DFT results

[r2SCAN] Ti4O (Pmmm), (001) surface, ending in half a plane of Ti2O over 2 Ti: tensile surface stress τ averaged over in-plane directions = 0.7 N/m
[r2SCAN+rVV10] monoclinic C32H24N2O8Rh2 (C2/m, No. 12), (001) surface plane, top layer H, then C, 2 H, 2 C, 2 C, 2 H, C, H, C, C, 2 H and C2O2: tensile surface stress τ averaged over in-plane directions = 0.0 N/m
[r2SCAN+rVV10] rhombohedral Sn5Te6 (tin telluride) (R-3m, No. 166), (01-12) surface plane, top layer Sn, then Te, Te, Te, Sn, Sn and Sn: tensile surface stress τ averaged over in-plane directions = 0.4 N/m
[r2SCAN] Na (Im-3m), (100) surface, ending in half a plane of Na over Na: tensile surface stress τ averaged over in-plane directions = 0.2 N/m
[r2SCAN] cubic Cr3Ge (chromium germanide) (Pm-3n, No. 223), (100) surface plane, top layer half a plane of Cr, then Cr2Ge: tensile surface stress τ averaged over in-plane directions = -1.9 N/m
[r2SCAN] TiP2 (Pnma), (210) surface, ending in Ti over P: tensile surface stress τ averaged over in-plane directions = 1.4 N/m
[r2SCAN] tetragonal Pr-Ni-Cd compound Pr2Ni2Cd (P4/mbm, No. 127), (100) surface plane, top layer Pr, then Ni: tensile surface stress τ averaged over in-plane directions = 1.0 N/m
[r2SCAN] orthorhombic MgMn2Se3 (magnesium manganese selenide) (Immm, No. 71), (010) surface plane, top layer MgMn2Se3, then MgMn2Se3: tensile surface stress τ averaged over in-plane directions = 1.5 N/m